Si0.5Ge0.5(100)-(2×1), with one Cl on each dimer atom, etch step (*Si)2GeCl2 + HCl(g) → (*Si)GeCl3 + *SiH (HCl breaking the Ge-Si back bond; once the site has reacted with 1 Cl2), bonded neighbors of one Ge in the initial state: Cl (2.14 Å), Cl (2.24 Å), Si (2.37 Å), Si (2.46 Å), lateral cell area 1.22 nm²
functional: transition-state theory on r²SCAN+rVV10
remark: this method missed its lab check on barriers; includes the strain of a crowded layer; one random arrangement of the alloy
log10 r (r in s⁻¹ per free site) from the gas phase at 1 Torr, 25 °C: -18.4
log10 r (r in s⁻¹ per free site) from the gas phase at 1 Torr, 250 °C: -9.0
log10 r (r in s⁻¹ per free site) from the gas phase at 1 Torr, 600 °C: -3.9
log10 k (k in s⁻¹) at 25 °C, starting from the adsorbed state: -12.4
log10 k (k in s⁻¹) at 250 °C, starting from the adsorbed state: -2.0

HfO2/nitrided-SiO2 gate stack on Si(001), Si atom (bonded to 4 O at 1.61 to 1.65 Å; 2.0 Å into the amorphous SiO2 from the Si/SiO2 interface at the channel's upper face) in a stack
functional: HSE06 ΔSCF
remark: atoms' shifts narrowly missed their lab check; one small model of the interface; the frozen core made Si's shifts 12% too large in test molecules; includes this model's interface dipole
Si 2p chemical shift from the average binding energy in the bulk-like region of the elemental Si: 4.01 eV

H2O on hydroxylated monoclinic HfO2(-111) with 2.3 terminal and 2.3 bridging OH per nm², coverage 0.76 × 10¹⁴ cm⁻², molecular state
functional: HSE06-D3//r²SCAN+rVV10
remark: not checked against measurements
adsorption energy (negative if bound): -1.31 eV

reaction Mo(PhEt)2* → Mo(cyclo[C(CHCH3)CHCHCHCHCH])(PhEt)* + H* on Mo(110) precovered with 4.6 CN per nm², 1.75 nm² cell, PhEt: ethylbenzene
functional: r²SCAN+rVV10//rev-vdW-DF2
remark: this method puts whole depositions too far uphill
ΔE_rxn (species adsorbed separately): -0.62 eV

a-InGaZnO4 at a low density of 5.24 g/cm³, O atom (bonded to 1 In, 1 Ga and 1 Zn; 3.11 Å from the defect) at an O vacancy (charge 0; the missing O was bonded to 2 Ga and 2 Zn; nearest metals Ga at 1.5 Å, Ga at 1.6 Å, Zn at 2.5 Å, Zn at 3.3 Å and Zn at 3.6 Å)
functional: DFT-r2SCAN
remark: such values missed their lab check; a learned potential made the glass
C_Q(¹⁷O): -5.66 MHz
asymmetry parameter η of the electric field gradient tensor: 0.77

quartz (SiO2) (P3_221), K at an interstitial site next to Mg substituting for Si (K_i–Mg_Si), in the q = -1 charge state
functional: DFT-r2SCAN
Bader partial charge q on one silicon atom lying 3.9 Å from the defect center: 3.22 e
Bader partial charge q on one oxygen atom lying 3.9 Å from the defect center: -1.62 e
Bader partial charge q on one silicon atom lying 4.0 Å from the defect center: 3.20 e
Bader partial charge q on one silicon atom lying 4.4 Å from the defect center: 3.23 e

amorphous Si52N56H16 (a model of Si-rich SiN:H at 13 at.% H concentration), reaction Si-N + HF → Si-F + H-N of one molecule with one Si-N bond, at one 1.75 Å bond picked as typical, with the attacked Si bonded to 1 H and 3 N, and the leaving N to 3 Si at angles of 108° and 125° to the bond, at the transition state
functional: r²SCAN+rVV10
remark: the glass is a bond-switching model; the attacked bond doesn't fully break
Bader charge on the attacked Si atom: 3.02 e
AIM charge on the departing nitrogen atom: -2.17 e
QTAIM charge of the molecule's F atom: -0.82 e
Bader effective charge of the H atom that undergoes transfer: 0.57 e

Pca2₁ HfO2 with 12.5% B on cation sites, compensated by vacancies on 3.12% of O sites, zero stress, single Hf28B4O62 SQS, homogeneous polarization switching via Pbcm, O ions crossing the cation planes
functional: DFT-r2SCAN
remark: the same calculation in r2SCAN+rVV10 missed its lab check; real films switch at far lower fields
ideal coercive field from the steepest point of the switching energy profile, forward: 39.3 MV/cm
intrinsic E_c from the steepest slope of the path (backward): 46.8 MV/cm